Formula & System & Functional & Remark & net Rh loading per cycle at T = 200 °C [atoms/nm²] \\
\hline
RhCp(C2H4)2/H$_{2}$ thermal ALD process for Rh on Rh(111) & doses: 10 Pa for 2 s then 100 Pa for 10 s, with 5 s purges & a mean-field microkinetic model on r2SCAN+rVV10//rev-vdW-DF2 (worse than guessing on published processes) & this model missed its lab check; the model has no sink for the precursor's carbon, so any that stays limits growth; the slab's lower magnetic state isn't used; self-limited growth; the cycles swing, perhaps falsely, and their mean is taken & 0.21 \\